Computed values

## V- and N-doped o-ZrO₂ (Pca2₁), V on 6.25% of cation sites and N on 3.12% of anion sites, at zero stress, single quasirandom Zr₃₀V₂O₆₂N₂ supercell without domain walls, tensor axes: 1 long axis, 3 along P (P = 0 in fluorite)
PBEsol results
remark: not checked against measurements; functionals disagree widely
d33: -2.2 pm/V
d33,f piezo coefficient of a clamped thin film (c-axis direction): -4.89 pm/V

## HfZrO4 (space group Pc), La on Hf's site next to Y on Zr's site, polar orthorhombic phase, Hf and Zr in alternate (001) planes, charge -1, spin 1/2, about C1 symmetry
DD-PBE0 on HSE06 geometries results
remark: this charge is never the stable one; the defect's images may have set the spin's place
total hafnium spin population: -0.03 electrons
total lanthanum spin population: 0.01 electrons
total oxygen spin population: 1.03 electrons
total yttrium spin population: 0.00 electrons
total zirconium spin population: -0.01 electrons

## HfO₂:Ag (Pca2₁, 6.25% cation-site substitution, 4.69% of O sites vacant for charge balance), unstressed, disorder represented by a single Hf₃₀Ag₂O₆₁ quasirandom cell
r²SCAN+rVV10 results
Z*(Ag), mean: 1.27 e
Z*(Hf), mean: 5.16 e
Z*(O), mean: -2.58 e

## clean, 2×1-reconstructed (001) face of silicon, band of the Ge-H stretch of GeH bonded to three Si (one mode per cell) at the reacting site after the step SnH4(g) → SnH3* + H* (at neighbouring atoms of two dimers in one row (bare Ge and bare Ge)), slab model with a cell area of 2.4 nm²
r²SCAN+rVV10 results
remark: the product may have lower forms
vibrational frequency in the harmonic approximation: 2056 cm^-1
Morse estimate of the anharmonic vibrational wave number: 1975 cm^-1
harmonic vibrational frequency upon H-to-D isotopic substitution: 1463 cm^-1